| Formula | System | Method | Remark | Result |
|---|---|---|---|---|
| surface dissociation step CH3N(CH3)CH2C* + * → CH3N(CH3)CHC* + H* on Al/Ni-terminated NiAl(110) | - | harmonic transition-state theory on r2SCAN+rVV10//rev-vdW-DF2 | the same calculation in rev-vdW-DF2 missed its lab check on barriers | log10 of the forward rate constant in s⁻¹ at 200 °C 7.3; log10 of the forward rate constant in s⁻¹ at 300 °C 8.3; log10 of the forward rate constant in s⁻¹ at 400 °C 9.0; log10 of the backward rate constant in site⁻¹ s⁻¹ at 300 °C and unit coverages 5.9 |
| clean Ru(0001) surface | N atom (in C8H20N2Si; bonded to 2 C and Si, and to Ru of the surface) of reacted SiH2(NEt2)2 (split into C8H20N2Si (on Ru) and 2 × H (on Ru)), coverage 0.63 per nm² | RPBE ΔSCF on r2SCAN+rVV10 geometries | its lab check passed, but had no case like this; other products may be lower | N 1s core-level binding energy relative to EF (calibrated against one experimental peak) 398.83 eV |
| bare tetragonal W2N(001), of the β-Mo2N type | surface W atom (bonded to 3 N; 2.2 Å below the surface's top heavy atom; one of 16 alike) | RPBE ΔSCF on r2SCAN+rVV10 geometries | its lab check passed, but had no case like this; the surface is metastable, as it has a lower form; its calibration, in a metal, may not carry over | W 4f7/2 core-level binding energy relative to EF (calibrated against one experimental peak) 31.77 eV |
| H-transfer step from adsorbed COOH to the W(110) surface, COOH* → CO2* + H* | - | harmonic transition-state theory on rev-vdW-DF2 | this method missed its lab check on barriers | log10 of the forward rate constant in s⁻¹ at 200 °C 7.1; log10 of the forward rate constant in s⁻¹ at 300 °C 8.1; log10 of the forward rate constant in s⁻¹ at 400 °C 8.8; log10 of the backward rate constant in site⁻¹ s⁻¹ at 300 °C and unit coverages 0.0 |